{"compound": "Ru2EuAs2", "space_group": "No. 139", "system": "(101)-oriented surface, thickness t = 11.6 Å", "method": "DFT-HSE06", "remark": "doubtful: it includes the strain energy of another functional's geometry", "surface energy [J/m2]": 1.48}
{"compound": "Co3Y2Ge", "space_group": "No. 194", "method": "DFT-PBEsol", "remark": "without LO-TO splitting", "top optical phonon [cm-1]": 239}
{"compound": "SrYBS4", "space_group": "P21/m", "system": "Be substituting for B, 1 in 4", "method": "DFT-HSE06", "substitution energy [eV]": 0.07}
{"compound": "In8P5Sb3", "space_group": "No. 1", "system": "Se_Sb (site 1 of 3), on 1 of 6 sublattice sites", "method": "DFT-PBEsol", "remark": "doubtful: it relaxed to a cell whose proportions differ from the given one's by over 8%", "substitution energy [eV]": -0.51}
{"compound": "TiRhCu", "space_group": "I4mm", "system": "(110) surface, 4.4 Å film", "method": "DFT-HSE06", "work function [eV]": 4.42}
{"compound": "MnGeSe4", "space_group": "P2/m", "system": "sheet, 2 layers", "method": "rVV10", "net moment [μB/atom]": 0.45}
{"compound": "MgCrO3", "space_group": "R-3", "method": "DFT-PBEsol", "bulk modulus [GPa]": 175}
{"compound": "RhTiCoSe4", "space_group": "No. 8", "system": "(010)-oriented surface, thickness t = 5.2 Å", "method": "DFT-HSE06", "calculated band gap [eV]": 0.75}
{"compound": "GaIn3P2As2", "space_group": "No. 115", "system": "Ga_As⁰ (site 3 of 3), 32-atom supercell, referenced to the pure elements", "method": "DFT-r2SCAN", "defect formation energy [eV]": 2.07}
{"compound": "Na2AgTl3S6", "space_group": "C2/m", "method": "DFT-PBEsol", "energy of formation [eV/atom]": -0.41}
{"compound": "Cs3SbTe3", "space_group": "R3m", "system": "Zn substituting for Sb, 1 in 4", "method": "DFT-PBEsol", "net spin moment of the cell [μB]": 0.938, "largest spin moment on one atom [μB]": 0.095}
{"compound": "AlMn2Si", "system": "(100) thin film, around 8 Å in thickness, indices relative to the ordered structure's axes, outermost Al exchanged for Zn", "method": "DFT-HSE06", "net moment [μB/atom]": 1.61}
{"compound": "PbTe2", "space_group": "I4/mcm", "system": "P substituting for Te, 1 in 16", "method": "rSCAN", "density of states within about 0.4 eV of the Fermi level [states/eV per atom]": 0.243}
{"compound": "Zn5HgS4Te2", "space_group": "No. 146", "system": "Cl_S (site 1 of 2), on 1 of 8 sublattice sites", "method": "DFT (LDA)", "remark": "doubtful", "net spin moment of the cell [μB]": 0.000, "largest spin moment on one atom [μB]": 0.000}
{"compound": "Ir2In2O7", "space_group": "No. 227", "method": "DFT-PBEsol", "energy of formation [eV/atom]": -1.20}
{"compound": "Al3CuY3", "space_group": "No. 2", "system": "Cu_Al⁰ (next to 3 Cu), cell size N_atoms = 28", "method": "DFT-r2SCAN", "density of states within about 0.4 eV of the Fermi level [states/eV per atom]": 0.755}